Formula, Symmetry, Case, Method, Remark, Result
elemental silicon, -, "neutral interstitial Cu atom, 32-site supercell", PBEsol, doubtful, total magnetic moment per cell 0.172 μB; largest on-site spin moment 0.012 μB
HfNF, F-43m, "Y replacing Hf, 1-in-16 replacement", PBE, -, total magnetic moment per cell 1 μB; largest on-site spin moment 0.100 μB
gallium mononitride, -, "Mn replacing Ga, +4.5% biaxial strain in the (0001) plane, 1/18 doping", PBE, -, total magnetic moment per cell 4 μB; largest on-site spin moment 3.538 μB
rock-salt AgCl, Fm-3m, "Mn substituting for Ag, 1 in 16", PBE, "doubtful: the moment doesn't fit the electron count, so bands are partly filled on this k-mesh", total magnetic moment per cell 4.963 μB; largest on-site spin moment 4.549 μB
ordered Si0.75Ge0.25O2, C2, "neutral vacant Si site (site 1 of 2), 24-site supercell", r2SCAN, -, total magnetic moment per cell 4 μB
InGaAsSb, P3m1, "neutral As vacancy (next to 1 Ga and 3 In), 32-atom cell", HSE06, doubtful, total magnetic moment per cell 0.000 μB; largest on-site spin moment 0.000 μB
Zn3InGaO6, R3m, "neutral vacant Zn site (site 2 of 3), 33-site supercell", PBEsol, "doubtful: the moment doesn't fit the electron count, so bands are partly filled on this k-mesh", total magnetic moment per cell 1.84 μB; largest on-site spin moment 0.288 μB
In2Ga2AsSb3, P1, "Ti substituting for Ga (next to 4 Sb), 1 in 8", PBEsol0, doubtful, total magnetic moment per cell 1 μB; largest on-site spin moment 0.061 μB
NaLaZr2O6, Imm2, "neutral Na antisite on the La site, 40-site supercell", PBE, -, total magnetic moment per cell 1.951 μB; largest on-site spin moment 0.305 μB
Sc3YAl2N6, C2, "Cd replacing Al (6-fold site), 1-in-6 replacement", r2SCAN, "doubtful: the moment doesn't fit the electron count, so bands are partly filled on this k-mesh", total magnetic moment per cell 0.788 μB; largest on-site spin moment 0.141 μB
Mg3PAs, Pmm2, "neutral Mg vacancy (site 1 of 3), 30-atom cell", PBEsol, doubtful, total magnetic moment per cell 0.409 μB; largest on-site spin moment 0.043 μB
β-trisilicon tetranitride, -, "neutral vacant N site (site 2 of 2), 42-site supercell", PBE, -, total magnetic moment per cell 1 μB; largest on-site spin moment 0.050 μB
aluminum orthophosphate, I-4, "neutral interstitial Cu atom, (001)-oriented, in-plane biaxial strain of -1.5%, supercell size 48 atoms", r2SCAN, -, total magnetic moment per cell 1 μB; largest on-site spin moment 0.211 μB
Mo4S3Se4Te, P3m1, "neutral vacant Mo site (site 2 of 4), 48-site supercell", r2SCAN+rVV10, "doubtful: the moment doesn't fit the electron count, so bands are partly filled on this k-mesh", total magnetic moment per cell 1.331 μB; largest on-site spin moment 0.218 μB
Ga5NP4, R3m, "neutral P vacancy (site 3 of 4), 30-atom cell", PBE, doubtful, total magnetic moment per cell 0.031 μB; largest on-site spin moment 0.002 μB
yttrium monoaluminate, R32, "N replacing O (next to 2 Al and 2 Y), doped with 2.38% nitrogen", r2SCAN, -, total magnetic moment per cell 1 μB; largest on-site spin moment 0.591 μB
ordered LiCl0.75Br0.25, Cmmm, "Te replacing Br, 1-in-4 replacement", RPBE, doubtful, total magnetic moment per cell 0.332 μB; largest on-site spin moment 0.133 μB
ordered Mg0.5Zn0.5O, Pmn2_1, "neutral vacant Mg site, 32-site supercell", PBE, -, total magnetic moment per cell 2 μB; largest on-site spin moment 0.212 μB
GaAl2PAs2, P3m1, "Si substituting for As (next to 4 Al), 1 in 8", rSCAN, "doubtful: the moment doesn't fit the electron count, so bands are partly filled on this k-mesh", total magnetic moment per cell 0.541 μB; largest on-site spin moment 0.085 μB
ScPb2TaO6, Amm2, "In replacing Pb, 1-in-8 replacement", r2SCAN+rVV10, -, total magnetic moment per cell 1 μB; largest on-site spin moment 0.156 μB
diopside (calcium magnesium disilicate), -, "Bi replacing Mg, 1-in-4 replacement", PBE+D3, -, total magnetic moment per cell 1 μB; largest on-site spin moment 0.883 μB
szomolnokite (H2FeSO5), C2/c, "neutral O vacancy (next to 2 H), 36-atom cell", r2SCAN, not the ground state, total magnetic moment per cell 16 μB; largest on-site spin moment 3.735 μB
rhombohedral tetraaluminium tricarbide, -, "Si replacing Al (site 1 of 2), 1-in-16 replacement", PBE, doubtful, total magnetic moment per cell 0.124 μB; largest on-site spin moment 0.002 μB
InGa2AlO6, R3, "neutral vacant In site, 40-site supercell", PBEsol+D3, -, total magnetic moment per cell 2.999 μB; largest on-site spin moment 0.304 μB
Rb3Mn2Cl7, I4/mmm, "neutral Mn interstitial, 24-site supercell", PBE, -, total magnetic moment per cell 23 μB; largest on-site spin moment 4.264 μB
ordered In1.5Al0.5O3, R3, "Cd replacing In (site 3 of 3), 1-in-12 replacement", r2SCAN, -, total magnetic moment per cell 0.999 μB; largest on-site spin moment 0.107 μB
BaSrHf2O6, Cmmm, "N replacing O (site 2 of 3), doped with 16.7% nitrogen", PBEsol, -, total magnetic moment per cell 1 μB; largest on-site spin moment 0.474 μB
3C-SiC, F-43m, "P substituting for C, 1 in 27", vdW-DF-C09, doubtful, total magnetic moment per cell 0.142 μB; largest on-site spin moment 0.004 μB
Mg2Cd4S5Se, P3m1, "Au replacing Mg (next to 1 S and 3 Se), 1-in-6 replacement", r2SCAN+rVV10, doubtful, total magnetic moment per cell 1 μB; largest on-site spin moment 0.244 μB
MgCdSn2O6, R3, "Al replacing Sn (site 1 of 2), 1-in-8 replacement", PBEsol, -, total magnetic moment per cell 1 μB; largest on-site spin moment 0.094 μB
ZrSi5N8, I-4, "neutral N interstitial, 28-site supercell", r2SCAN, -, total magnetic moment per cell 1 μB; largest on-site spin moment 0.312 μB
Ge3N4, P31c, "neutral N vacancy (site 3 of 4), 28-atom cell", PBEsol, doubtful, total magnetic moment per cell 0.499 μB; largest on-site spin moment 0.035 μB